{"compound": "Sr₃CaAg₄", "space_group": "P4/mmm", "system": "indium-on-silver substitution (In_Ag), substitution level 1/16", "method": "PBEsol", "substitution energy E_sub [eV]": -0.39}
{"compound": "MgAl₂", "space_group": "Fddd", "system": "germanium-on-aluminum substitution (Ge_Al) (next to 8 Al and 4 Mg), substitution level 1/16", "method": "SG4", "remark": "doubtful: it includes the strain energy of another functional's geometry", "substitution energy E_sub [eV]": -0.09}
{"compound": "Ge2Se3", "space_group": "R-3m", "system": "P substituting for Se (6-fold site), 1 in 21", "method": "vdW-DF3-opt2", "remark": "doubtful: it includes the strain energy of another functional's geometry", "substitution energy E_sub [eV]": 0.61}
{"compound": "Ga₆Ge₅", "space_group": "R-3c", "system": "tin-on-gallium substitution (Sn_Ga), substitution level 1/36", "method": "r2SCAN+SOC", "remark": "doubtful: it includes the strain energy of another functional's geometry", "substitution energy E_sub [eV]": 0.91}
{"compound": "HfGe2Si3N8", "space_group": "R-3m", "system": "In substituting for Si, 1 in 6", "method": "PBEsol", "substitution energy E_sub [eV]": 5.21}
{"compound": "Sn₅SiGe₆", "space_group": "P1", "system": "bismuth-on-tin substitution (Bi_Sn) (next to 3 Ge and 1 Sn), substitution level 1/10", "method": "PBEsol", "substitution energy E_sub [eV]": 0.66}
{"compound": "Hf₂MoPt", "space_group": "Fm-3m", "system": "zinc-on-platinum substitution (Zn_Pt), substitution level 1/8", "method": "PBEsol", "substitution energy E_sub [eV]": 1.94}
{"compound": "anatase TiO2", "space_group": "I41/amd", "system": "Mg substituting for Ti, 1 in 10", "method": "HSE06", "remark": "doubtful: the cell isn't fully relaxed", "substitution energy E_sub [eV]": 6.79}
{"compound": "Ti2MoCu", "space_group": "P4/mmm", "system": "Mg substituting for Ti, 1 in 16", "method": "r2SCAN+rVV10", "substitution energy E_sub [eV]": 1.11}
{"compound": "IrSn", "space_group": "P-3m1", "system": "silicon-on-tin substitution (Si_Sn), substitution level 1/18", "method": "HSE06", "substitution energy E_sub [eV]": -0.93}
{"compound": "AgPb₂ClBr₄", "space_group": "C2/m", "system": "tin-on-lead substitution (Sn_Pb), substitution level 1/6", "method": "PBEsol", "substitution energy E_sub [eV]": 0.43}
{"compound": "Ga₄AlP₂Sb₃", "space_group": "Cm", "system": "selenium-on-phosphorus substitution (Se_P) (next to 1 Al and 3 Ga), substitution level 1/6", "method": "r2SCAN+D3(BJ)", "substitution energy E_sub [eV]": 0.13}
{"compound": "AgZn2AlS4", "space_group": "I-42m", "system": "Au substituting for Zn, 1 in 8", "method": "PBEsol", "substitution energy E_sub [eV]": 2.55}
{"compound": "BaIn₂S₂Se₂", "space_group": "Cccm", "system": "nitrogen-on-sulfur substitution (N_S), substitution level 1/8", "method": "HSE06", "substitution energy E_sub [eV]": 4.06}
{"compound": "Ca₂Pt₃CuAl₄", "space_group": "C222", "system": "nickel-on-aluminum substitution (Ni_Al) (site 1 of 3), substitution level 1/12", "method": "SOGGA11", "remark": "doubtful: it includes the strain energy of another functional's geometry", "substitution energy E_sub [eV]": 1.42}
{"compound": "Ti₃Sn", "space_group": "Pm-3m", "system": "bismuth-on-titanium substitution (Bi_Ti), substitution level 1/24", "method": "HSE06", "substitution energy E_sub [eV]": 0.73}
{"compound": "ScRh₂PtB", "space_group": "P2/m", "system": "zinc-on-platinum substitution (Zn_Pt), substitution level 1/6", "method": "LDA", "remark": "doubtful: it includes the strain energy of another functional's geometry", "substitution energy E_sub [eV]": 1.42}
{"compound": "thortveitite (Sc₂Si₂O₇)", "space_group": "C2/m", "system": "rhodium-on-scandium substitution (Rh_Sc), substitution level 1/8", "method": "MS0", "remark": "doubtful: it includes the strain energy of another functional's geometry", "substitution energy E_sub [eV]": 8.23}
{"compound": "YPd₄Zn₈", "space_group": "C2/m", "system": "aluminum-on-zinc substitution (Al_Zn) (12-fold site), substitution level 1/16", "method": "SOGGA", "remark": "doubtful: it includes the strain energy of another functional's geometry", "substitution energy E_sub [eV]": -0.58}
{"compound": "Ge2ZrTiO6", "space_group": "R3m", "system": "Li substituting for Ge (site 2 of 2), 1 in 6", "method": "WC", "remark": "doubtful: it includes the strain energy of another functional's geometry", "substitution energy E_sub [eV]": -0.08}
{"compound": "Ga₅Al₃AsSb₇", "space_group": "Pmm2", "system": "tin-on-aluminum substitution (Sn_Al) (site 2 of 3), substitution level 1/6", "method": "r2SCAN", "remark": "doubtful", "substitution energy E_sub [eV]": 1.02}
{"compound": "NiB", "space_group": "Cmcm", "system": "arsenic-on-nickel substitution (As_Ni), substitution level 1/12", "method": "MACE-MPA-0 (machine-learned potential)", "substitution energy E_sub [eV]": 4.13}
{"compound": "PtPdNi₂Si₂", "space_group": "P4mm", "system": "aluminum-on-nickel substitution (Al_Ni), substitution level 1/8", "method": "r2SCAN+rVV10", "substitution energy E_sub [eV]": 1.94}
{"compound": "Mg₂Al₂Se₅", "space_group": "P-3m1", "system": "indium-on-aluminum substitution (In_Al), substitution level 1/8", "method": "MS1", "remark": "doubtful: it includes the strain energy of another functional's geometry", "substitution energy E_sub [eV]": 1.00}
{"compound": "BiBO₃", "space_group": "P2₁/c", "system": "arsenic-on-bismuth substitution (As_Bi), substitution level 1/8", "method": "r2SCAN", "remark": "doubtful: the cell isn't fully relaxed", "substitution energy E_sub [eV]": 0.90}
{"compound": "YFeIrSi₂", "space_group": "I-4m2", "system": "manganese-on-iron substitution (Mn_Fe), substitution level 1/5", "method": "LDA", "remark": "doubtful: it includes the strain energy of another functional's geometry", "substitution energy E_sub [eV]": 0.68}
{"compound": "CuAl2-type AgIn₂", "system": "cadmium-on-silver substitution (Cd_Ag), substitution level 1/8", "method": "r2SCAN", "substitution energy E_sub [eV]": 0.25}
{"compound": "hcp Al", "space_group": "P6₃/mmc", "system": "substitutional platinum (Pt_Al), substitution level 1/36", "method": "PBEsol", "substitution energy E_sub [eV]": -1.66}
{"compound": "AuAg12Sn3", "space_group": "Amm2", "system": "Ga substituting for Sn (site 1 of 2), 1 in 6", "method": "r2SCAN+SOC", "remark": "doubtful: it includes the strain energy of another functional's geometry", "substitution energy E_sub [eV]": -0.01}
{"compound": "PdIn", "space_group": "Pm-3m", "system": "Y substituting for In, 1 in 16", "method": "r2SCAN", "substitution energy E_sub [eV]": -1.11}
{"compound": "CaIrO₃", "space_group": "Cmcm", "system": "selenium-on-oxygen substitution (Se_O) (4-fold site), substitution level 1/18", "method": "mBEEF", "remark": "doubtful: it includes the strain energy of another functional's geometry", "substitution energy E_sub [eV]": 4.86}
{"compound": "RbCuTe3", "space_group": "C2/c", "system": "Cd substituting for Cu, 1 in 6", "method": "OFR2", "remark": "doubtful: it includes the strain energy of another functional's geometry", "substitution energy E_sub [eV]": -0.37}